Computed values

Compound	Space group	Case	Functional	Volume [Å³/atom]
Mg4ZnO5	R-3m	+0.8% biaxial strain in the (0001) plane	rigid-ion Morse (force field)	10
trigonal SrCaPd₂Ga₂	P3̄m1, #164	-	MACE-MPA-0 (machine-learned potential)	23